- KNaPH (P3m1): r²SCAN+D3(BJ)-ATM formation energy -0.4 eV/atom
- LiRuO3 (Pnma): GGA-PBEsol formation energy -1.4 eV/atom
- Ba2SnPbRh2Ge4 (Amm2): HSE formation energy -0.6 eV/atom
- RuIr2Co2 (R-3m): SevenNet-0 (machine-learned potential) formation energy 0.1 eV/atom